First-principles data

| Crystal | Space group | Theory | Result |
|---|---|---|---|
| Mn2VSe6 | C2/m | r2SCAN+rVV10 | avg. Bader vol. (Mn) 10.0 Å³; avg. Bader vol. (V) 10.0 Å³; avg. Bader vol. (Se) 27.1 Å³ |
| SiH2S | #59 | r2SCAN+rVV10 | avg. Bader vol. (Si) 6.1 Å³; avg. Bader vol. (H) 11.6 Å³; avg. Bader vol. (S) 34.5 Å³ |
| ZrCu4Al2 | #11 | r2SCAN meta-GGA | avg. Bader vol. (Zr) 14.4 Å³; avg. Bader vol. (Cu) 16.6 Å³; avg. Bader vol. (Al) 8.8 Å³ |
| TlUTeO6 | #74 | r2SCAN meta-GGA | avg. Bader vol. (Tl) 35.5 Å³; avg. Bader vol. (U) 15.5 Å³; avg. Bader vol. (Te) 8.4 Å³; avg. Bader vol. (O) 15.8 Å³ |
| FeSi2O6 | #15 | r2SCAN+U+rVV10 | avg. Bader vol. (Fe) 6.9 Å³; avg. Bader vol. (Si) 2.7 Å³; avg. Bader vol. (O) 15.5 Å³ |
| Ti2NbAl3 | #65 | r2SCAN meta-GGA | avg. Bader vol. (Ti) 12.2 Å³; avg. Bader vol. (Nb) 20.1 Å³; avg. Bader vol. (Al) 17.6 Å³ |
| La3Rh2Ge4 | #12 | r2SCAN meta-GGA | avg. Bader vol. (La) 22.4 Å³; avg. Bader vol. (Rh) 24.1 Å³; avg. Bader vol. (Ge) 22.6 Å³ |
| Ru3ZnAl4 | P4/mmm | r2SCAN meta-GGA | avg. Bader vol. (Ru) 23.4 Å³; avg. Bader vol. (Zn) 15.1 Å³; avg. Bader vol. (Al) 5.7 Å³ |